Simulation summary

compound	space group	functional	magnetic moment per atom [μB/atom]
V6Ge2Si	P-62m	r2SCAN	0.24